Formula; Space group; System; measured; Functional; Remark; Result
carbon (C); Fd3̄m; neutral C self-interstitial, pure-element reservoirs, 32-atom supercell; -; DFT-PBE; -; E_f 11.3 eV
CaCd₃Ge; P4/nmm; -; -; DFT-PBE; doubtful: it includes the strain energy of another functional's geometry; formation enthalpy -0.2 eV per atom
AlCu; P6₃/mmc; Pd on the Cu site, substitution level 1/18; -; DFT-PBEsol; -; "unit cell dimension a 2.757 Å; c-axis length 8.084 Å; mean distance between the dopant and its 12 nearest neighbours 2.692 Å; lattice volume change on a per-atom basis 0.443 %"
BiSb3Se2Te4; -; sheet; -; PBE+D3(BJ); -; ionization energy 5.1 eV
IrPtAg₂; Pmm2; -; -; DFT (r2SCAN); -; net spin moment 0.1 μB/atom
Heusler LaCu₂In; -; neutral La-site vacancy, 32 atoms/cell; -; DFT-PBEsol; -; "mean outward relaxation of the nearest neighbours around the defect -0.767 Å; maximum change in position of a host atom 0.767 Å"
cubic BaZrO3; Pm-3m; -; a = 4.194 Å (perovskite); DFT-PBE; -; unit cell dimension a 4.236 Å
GeSi₂N₄(010) slab; P2₁/m; 7.4 Å thick; -; DFT (LDA); -; ionization energy 6.0 eV
AsSbI₆; R3; -; -; PBE+D3(BJ); doubtful; electron effective mass m* 0.48 m_0
Ge₃C; P6₃mc; -; -; DFT (LDA); -; average DOS within approximately ±0.2 eV of the Fermi level 0.174 states/eV per atom
Ga₃P₂As; I4̄m2; neutral P-site vacancy, 30 atoms/cell; -; DFT-PBEsol; doubtful; "total spin moment per cell 0.498 Bohr magnetons; largest on-site spin moment 0.034 Bohr magnetons"
MgHgZn3S5; Cm; neutral Zn vacancy (site 3 of 3), 30-atom cell; -; DFT-PBE; doubtful: the moment doesn't fit the electron count, so bands are partly filled on this k-mesh; "total spin moment per cell 0.989 Bohr magnetons; largest on-site spin moment 0.175 Bohr magnetons"
RbFe₂As₂(101) slab; I4/mmm; 7.2 Å thick; -; DFT-PBEsol; -; "average DOS within approximately ±0.2 eV of the Fermi level 0.825 states/eV per atom; largest on-site spin moment 2.158 Bohr magnetons"
MnCoBiSb₃; Pm; -; -; DFT-PBE; -; "average DOS within approximately ±0.4 eV of the Fermi level 0.560 states/eV per atom; spin polarization ratio near the Fermi energy -27.48 %; largest on-site spin moment 2.535 Bohr magnetons"
wurtzite AlN; P63mc; (10-10) surface, 10.8 Å film; bulk AlN (wurtzite, P63mc): band gap = 6.1 eV (0 K); HSE06@PBE; -; theoretical direct gap Eg,dir 3.969 eV
rutile germanium dioxide(100) slab; -; 11.2 Å thick; -; RPBE; doubtful: it includes the strain energy of another functional's geometry; surface formation energy 0.5 J m-2